Crystal & System & Theory & Remark & Result \\
\hline
near-interface C dangling bond with three Si back-bonds at Al$_{2}$O$_{3}$/4H-SiC(0001) & 0.9 Å into the 4H-SiC from interface 2, the C face, (000-1), of 4H-SiC against Al2O3, total charge +1, reaction: among the atoms of C-H + H in a bond of the channel, a step that breaks C-Si, C-H and Al-H and forms C-H and C-Al & r2SCAN meta-GGA & one path at one site in one model; a more direct path may be much lower; the same calculation in HSE06 missed its lab check & energy of the transition state relative to the neutral dangling bond alone, H2 in the gas and a hole at the valence edge of 4H-SiC -0.48 eV \\
near-interface trivalent carbon defect (C in place of a top-layer Si, bound to three C) in model 4 of the polar-face SiO$_{2}$/4H-SiC stack & 0.9 Å into the 4H-SiC from interface 1, the Si face, (0001), of 4H-SiC against SiO2, total charge +1, reaction: C-H + H in a bond of the channel → bare C + H2 & r2SCAN meta-GGA & one path at one site in one model; the bonds that change differ from those named; the same calculation in HSE06 missed its lab check & energy of the transition state relative to the neutral dangling bond alone, H2 in the gas and a hole at the valence edge of 4H-SiC 0.03 eV; energy of the final state relative to the neutral dangling bond alone, H2 in the gas and a hole at the valence edge of 4H-SiC -0.97 eV \\